DFT results

According to r2SCAN+rVV10, H2 adsorbed on hydroxylated monoclinic ZrO2(-111), with 4.5 bridging OH per nm², carrying the product of O-H* + MoO2Cl2 → O-MoO2Cl* + HCl (cell footprint 1.33 nm²) (remark: the precursor's own reaction is doubtful) has a shortest distance from the molecule's H to the surface's Zr of 2.55 Å and a net Bader charge of the adsorbed molecule of 0.01 e.